Computed values

formula  system  method  remark  energy barrier from the adsorbed reactants to the transition state [eV]  transition-state energy relative to the separated reactants [eV]  reverse barrier height measured from the adsorbed product state [eV]
amorphous SiO2 slab terminated with OH at an areal density of 4.1 nm⁻²  etch step (*O)3SiF + H2O(g) + H2O(g) → (*O)2SiF(OH) + *OH + H2O(g) (H2O breaking the Si-O back bond, with a second H2O as the proton's relay), Si site with initial bond lengths Si-F 1.58 Å and Si-O 1.60, 1.61, 1.63 Å, breaking the 1.61 Å bond, 1.45 nm² cell  HSE06-D3(BJ)//r²SCAN+rVV10 with a ωB97M-V cluster correction  r2SCAN+rVV10 missed its lab check on barriers; a higher saddle may lie on the way; one patch of a glass that a learned potential made; one site of one small amorphous model; other bonds change too; the reference surface relaxed to a lower form; the surface is metastable, as it has a lower form  0.95  -0.18  1.61